{"formula": "OH-terminated amorphous HfO2 (6.7 OH nm⁻²)", "case": "tetrakis(dimethylamido)hafnium adsorbed on a full inhibitor layer of phenylphosphonic acid (bound by PhPO3H2 + OH* → PC6H5O3* + H* + H2O; 3.3 per nm²), cell footprint 1.19 nm²", "xc": "transition-state theory on optB88-vdW//r2SCAN+rVV10", "remark": "not checked against measurements; one patch of a glass that a learned potential made; with estimated vibrations", "Arrhenius activation energy for molecular desorption (250 °C) [eV]": 1.18, "log10 of the rate constant for non-dissociative desorption in s⁻¹ at 150 °C": 5.0, "log10 of the rate constant for non-dissociative desorption in s⁻¹ at 250 °C": 7.7, "log10 of the rate constant for non-dissociative desorption in s⁻¹ at 350 °C": 9.6}
{"formula": "hydroxylated wurtzite ZnO(0001), with 5.6 bridging OH per nm²", "case": "tricarbonyl(trimethylenemethane)ruthenium adsorbed on a full inhibitor layer of (dimethylamino)trimethylsilane (bound by SiMe3(NMe2) + H* → SiC3H9* + C2H7N; 2.8 per nm²), less one molecule per cell,, 1.44 nm² cell", "xc": "transition-state theory on optB88-vdW//r2SCAN+rVV10", "remark": "not checked against measurements; the polar slab has an unscreened field; with estimated vibrations", "Arrhenius activation energy for molecular desorption (250 °C) [eV]": 0.88, "log10 of the rate constant for non-dissociative desorption in s⁻¹ at 150 °C": 7.1, "log10 of the rate constant for non-dissociative desorption in s⁻¹ at 250 °C": 9.1, "log10 of the rate constant for non-dissociative desorption in s⁻¹ at 350 °C": 10.4}
{"formula": "OH-terminated amorphous SiO2 (4.1 OH nm⁻²)", "case": "bis(N,N'-diisopropylacetamidinato)manganese adsorbed on a full inhibitor layer of (dimethylamino)trimethylsilane (bound by SiMe3(NMe2) + H* → SiC3H9* + C2H7N; 2.8 per nm²), cell footprint 1.45 nm²", "xc": "transition-state theory on r2SCAN+rVV10", "remark": "not checked against measurements; one patch of a glass that a learned potential made; the slab has a lower form; with estimated vibrations", "Arrhenius activation energy for molecular desorption (250 °C) [eV]": 0.75, "log10 of the pre-exponential factor for molecular desorption in s⁻¹ at 250 °C": 20.0, "log10 of the rate constant for non-dissociative desorption in s⁻¹ at 150 °C": 11.1, "log10 of the rate constant for non-dissociative desorption in s⁻¹ at 250 °C": 12.8}
{"formula": "bare W(110) surface", "case": "bis(ethylcyclopentadienyl)ruthenium adsorbed on a full inhibitor layer of aniline (bound by aniline → C6H6N* + ½ H2; 2.7 per nm²), less one molecule per cell,, cell footprint 1.48 nm²", "xc": "transition-state theory on r2SCAN+rVV10", "remark": "not checked against measurements; with estimated vibrations", "Arrhenius activation energy for molecular desorption (250 °C) [eV]": 1.00, "log10 of the pre-exponential factor for molecular desorption in s⁻¹ at 250 °C": 18.2, "log10 of the rate constant for non-dissociative desorption in s⁻¹ at 150 °C": 6.3, "log10 of the rate constant for non-dissociative desorption in s⁻¹ at 250 °C": 8.6, "log10 of the rate constant for non-dissociative desorption in s⁻¹ at 350 °C": 10.1}
{"formula": "bare Ru(0001) surface", "case": "bis(ethylcyclopentadienyl)ruthenium adsorbed on a full inhibitor layer of (diethylamino)trimethylsilane (bound by SiMe3(NEt2) → SiC7H18N* + ½ H2; 1.9 per nm²), less one molecule per cell,, cell footprint 1.57 nm²", "xc": "transition-state theory on rev-vdW-DF2//r2SCAN+rVV10", "remark": "not checked against measurements; the inhibitors move aside, over an unknown barrier; with estimated vibrations", "Arrhenius activation energy for molecular desorption (250 °C) [eV]": 2.36, "log10 of the rate constant for non-dissociative desorption in s⁻¹ at 150 °C": -9.7, "log10 of the rate constant for non-dissociative desorption in s⁻¹ at 250 °C": -4.3, "log10 of the rate constant for non-dissociative desorption in s⁻¹ at 350 °C": -0.7}
{"formula": "clean TiN (100) facet", "case": "tricarbonyl(trimethylenemethane)ruthenium adsorbed on a full inhibitor layer of iodoethane (bound by EtI → C2H5* + I*; 1.7 per nm²), less one molecule per cell,, cell footprint 1.78 nm²", "xc": "transition-state theory on optB88-vdW//r2SCAN+rVV10", "remark": "not checked against measurements; a better pose may have been missed; its electronic state is in doubt; with estimated vibrations", "Arrhenius activation energy for molecular desorption (250 °C) [eV]": 1.16, "log10 of the rate constant for non-dissociative desorption in s⁻¹ at 150 °C": 5.6, "log10 of the rate constant for non-dissociative desorption in s⁻¹ at 250 °C": 8.2, "log10 of the rate constant for non-dissociative desorption in s⁻¹ at 350 °C": 10.0}
{"formula": "hydroxylated rutile SnO2(110) surface, terminal OH density 4.7 nm⁻² and bridging OH density 4.7 nm⁻²", "case": "MoO2Cl2 adsorbed, cell footprint 1.29 nm²", "xc": "transition-state theory on rev-vdW-DF2//r2SCAN+rVV10", "remark": "not checked against measurements; sensitive to the slab's thickness", "Arrhenius activation energy for molecular desorption (250 °C) [eV]": 0.58, "log10 of the rate constant for non-dissociative desorption in s⁻¹ at 150 °C": 10.7, "log10 of the rate constant for non-dissociative desorption in s⁻¹ at 250 °C": 12.1, "log10 of the rate constant for non-dissociative desorption in s⁻¹ at 350 °C": 12.9}
{"formula": "amorphous Si3N4 with 4.3 NH2 and 4.3 NH per nm²", "case": "bis(cyclopentadienyl)nickel adsorbed, 1.16 nm² cell", "xc": "transition-state theory on rev-vdW-DF2//r2SCAN+rVV10", "remark": "not checked against measurements; one patch of a glass that a learned potential made; the slab has a lower form", "Arrhenius activation energy for molecular desorption (250 °C) [eV]": 0.50, "log10 of the rate constant for non-dissociative desorption in s⁻¹ at 150 °C": 10.4, "log10 of the rate constant for non-dissociative desorption in s⁻¹ at 250 °C": 11.5, "log10 of the rate constant for non-dissociative desorption in s⁻¹ at 350 °C": 12.3, "log10 of the rate constant for non-dissociative desorption in s⁻¹ at 450 °C": 12.8}